LAK on r2SCAN geometries predicts that an O atom (bonded to 2 In, 1 Ga and 1 Zn; 3.10 Å from the defect) at an O vacancy holding one H (charge +1; as H on metal; the missing O was bonded to 2 Ga and 1 Zn; nearest metals Zn at 2.0 Å, Ga at 2.5 Å, Ga at 3.3 Å, In at 3.6 Å and In at 3.7 Å) in amorphous InGaZnO4 of low density (4.75 g/cm³) (remark: such values missed their lab check; a learned potential made the glass; includes a lasting rearrangement of the glass; the sign means little, as η is near 1) has an electric quadrupole coupling constant C_Q of the O-17 nucleus of 3.04 MHz. LAK on r2SCAN geometries gives an O atom (bonded to 1 In, 1 Ga and 1 Zn; 3.88 Å from the defect) at interstitial H (charge +1; as a hydroxyl; nearest metals Ga at 2.4 Å, In at 2.6 Å, In at 2.7 Å, In at 2.9 Å and In at 3.0 Å) in In-Ga-Zn oxide (amorphous, 1:2:1 metal atomic ratio) (remark: such values missed their lab check; a learned potential made the glass) an electric quadrupole coupling constant C_Q of the O-17 nucleus of 4.66 MHz.